Computed values

We ran r2SCAN+U and HSE06 on monoclinic scandium indium chromium fluoride ScInCrF$_{6}$ (No. 5) and found that its frequency of the strongest IR mode is 457 cm^-1, its IR intensity of the most intense mode is 620 km/mol, its total infrared absorption intensity is 2969 km/mol and its maximum polar-mode LO frequency ω$_{LO}$ is 570 cm^-1. We ran DFT-r2SCAN on tetragonal strontium gold oxide SrAu$_{2}$O$_{4}$ (No. 88) and found that its frequency of the strongest IR mode is 608 cm^-1, its IR intensity of the most intense mode is 1111 km/mol, its total infrared absorption intensity is 2880 km/mol and its maximum polar-mode LO frequency ω$_{LO}$ is 674 cm^-1. When monoclinic SrFe$_{3}$O(PO$_{4}$)$_{3}$ (No. 11) is calculated with r2SCAN+U and HSE06, the frequency of the strongest IR mode is 1062 cm^-1, the IR intensity of the most intense mode is 1880 km/mol, the total infrared absorption intensity is 18536 km/mol and the maximum polar-mode LO frequency ω$_{LO}$ is 1234 cm^-1. When tetragonal copper magnesium gallium sulfide CuMg$_{2}$GaS$_{4}$ (No. 121) is calculated with DFT-r2SCAN, the frequency of the strongest IR mode is 355 cm^-1, the IR intensity of the most intense mode is 840 km/mol, the total infrared absorption intensity is 2510 km/mol and the maximum polar-mode LO frequency ω$_{LO}$ is 424 cm^-1. When Na2O2 (P-62m) is calculated with DFT-r2SCAN, the frequency of the strongest IR mode is 318 cm^-1, the IR intensity of the most intense mode is 212 km/mol, the total infrared absorption intensity is 604 km/mol and the maximum polar-mode LO frequency ω$_{LO}$ is 437 cm^-1. We ran r2SCAN+rVV10 and HSE06 on 2H-lanthanum(II) bromide and found that its frequency of the strongest IR mode is 130 cm^-1, its IR intensity of the most intense mode is 178 km/mol, its total infrared absorption intensity is 216 km/mol and its maximum polar-mode LO frequency ω$_{LO}$ is 196 cm^-1. When hexagonal bismuth tantalum oxide BiTa$_{7}$O$_{19}$ (No. 188) is calculated with DFT-r2SCAN, the frequency of the strongest IR mode is 267 cm^-1, the IR intensity of the most intense mode is 6200 km/mol, the total infrared absorption intensity is 48644 km/mol and the maximum polar-mode LO frequency ω$_{LO}$ is 992 cm^-1. We ran r2SCAN+rVV10 and r2SCAN on stibnite-type BiSbSe$_{3}$ and found that its frequency of the strongest IR mode is 78 cm^-1, its IR intensity of the most intense mode is 921 km/mol, its total infrared absorption intensity is 2392 km/mol and its maximum polar-mode LO frequency ω$_{LO}$ is 222 cm^-1. We ran DFT-r2SCAN on orthorhombic Sr$_{3}$MgSiN$_{4}$ (No. 52) and found that its frequency of the strongest IR mode is 647 cm^-1, its IR intensity of the most intense mode is 1393 km/mol, its total infrared absorption intensity is 8552 km/mol and its maximum polar-mode LO frequency ω$_{LO}$ is 790 cm^-1. When laffittite (AgHgAsS$_{3}$) is calculated with DFT-r2SCAN, the frequency of the strongest IR mode is 300 cm^-1, the IR intensity of the most intense mode is 243 km/mol, the total infrared absorption intensity is 1464 km/mol and the maximum polar-mode LO frequency ω$_{LO}$ is 372 cm^-1. We ran DFT-r2SCAN on Cu2HgSiSe4 (Pmn21) and found that its frequency of the strongest IR mode is 379 cm^-1, its IR intensity of the most intense mode is 418 km/mol, its total infrared absorption intensity is 1519 km/mol and its maximum polar-mode LO frequency ω$_{LO}$ is 417 cm^-1. When tetragonal manganese tantalum tungsten oxide MnTaWO$_{6}$ (No. 102) is calculated with r2SCAN+U and HSE06, the frequency of the strongest IR mode is 517 cm^-1, the IR intensity of the most intense mode is 4388 km/mol, the total infrared absorption intensity is 14036 km/mol and the maximum polar-mode LO frequency ω$_{LO}$ is 863 cm^-1. We ran DFT-r2SCAN on orthorhombic phosphoric anhydride (No. 43) and found that its frequency of the strongest IR mode is 904 cm^-1, its IR intensity of the most intense mode is 1279 km/mol, its total infrared absorption intensity is 5316 km/mol and its maximum polar-mode LO frequency ω$_{LO}$ is 1410 cm^-1. When hexagonal HoHSe (No. 187) is calculated with DFT-r2SCAN, the frequency of the strongest IR mode is 1105 cm^-1, the IR intensity of the most intense mode is 3971 km/mol, the total infrared absorption intensity is 4740 km/mol and the maximum polar-mode LO frequency ω$_{LO}$ is 1219 cm^-1. When orthorhombic gallium(III) arsenate (No. 20) is calculated with DFT-r2SCAN, the frequency of the strongest IR mode is 855 cm^-1, the IR intensity of the most intense mode is 738 km/mol, the total infrared absorption intensity is 3236 km/mol and the maximum polar-mode LO frequency ω$_{LO}$ is 967 cm^-1. When Sn2(SO4)3 (P-1) is calculated with DFT-r2SCAN, the frequency of the strongest IR mode is 1129 cm^-1, the IR intensity of the most intense mode is 2319 km/mol, the total infrared absorption intensity is 13665 km/mol and the maximum polar-mode LO frequency ω$_{LO}$ is 1347 cm^-1. When LTT Pr$_{2}$NiO$_{4}$ is calculated with r2SCAN+U and HSE06, the frequency of the strongest IR mode is 264 cm^-1, the IR intensity of the most intense mode is 1193 km/mol, the total infrared absorption intensity is 5432 km/mol and the maximum polar-mode LO frequency ω$_{LO}$ is 690 cm^-1. When orthorhombic germanium(II) sulfide is calculated with r2SCAN+rVV10 and r2SCAN, the frequency of the strongest IR mode is 222 cm^-1, the IR intensity of the most intense mode is 382 km/mol, the total infrared absorption intensity is 1027 km/mol and the maximum polar-mode LO frequency ω$_{LO}$ is 336 cm^-1. We ran DFT-r2SCAN on tetragonal Sr$_{3}$Sc$_{2}$O$_{5}$Se (No. 123) and found that its frequency of the strongest IR mode is 316 cm^-1, its IR intensity of the most intense mode is 3032 km/mol, its total infrared absorption intensity is 10003 km/mol and its maximum polar-mode LO frequency ω$_{LO}$ is 811 cm^-1. When rhombohedral cadmium(II) selenide (No. 160) is calculated with r2SCAN+rVV10 and r2SCAN, the frequency of the strongest IR mode is 169 cm^-1, the IR intensity of the most intense mode is 202 km/mol, the total infrared absorption intensity is 310 km/mol and the maximum polar-mode LO frequency ω$_{LO}$ is 206 cm^-1. Experiment gives CdSe (P63mc) a zone-centre LO phonon of 210 cm⁻¹. When ZnTa2O6 (Pbcn) is calculated with DFT-r2SCAN, the frequency of the strongest IR mode is 256 cm^-1, the IR intensity of the most intense mode is 1964 km/mol, the total infrared absorption intensity is 13162 km/mol and the maximum polar-mode LO frequency ω$_{LO}$ is 890 cm^-1. We ran r2SCAN and HSE06 on alpha-silver(II) sulphate (No. 15) and found that its frequency of the strongest IR mode is 1036 cm^-1, its IR intensity of the most intense mode is 2385 km/mol, its total infrared absorption intensity is 6967 km/mol and its maximum polar-mode LO frequency ω$_{LO}$ is 1184 cm^-1. When tetragonal calcium silver oxide CaAg$_{2}$O$_{4}$ (No. 88) is calculated with DFT-r2SCAN, the frequency of the strongest IR mode is 598 cm^-1, the IR intensity of the most intense mode is 1038 km/mol, the total infrared absorption intensity is 3220 km/mol and the maximum polar-mode LO frequency ω$_{LO}$ is 651 cm^-1. When Ba2ZnN2 (I4/mmm) is calculated with DFT-r2SCAN, the frequency of the strongest IR mode is 651 cm^-1, the IR intensity of the most intense mode is 2651 km/mol, the total infrared absorption intensity is 5167 km/mol and the maximum polar-mode LO frequency ω$_{LO}$ is 756 cm^-1.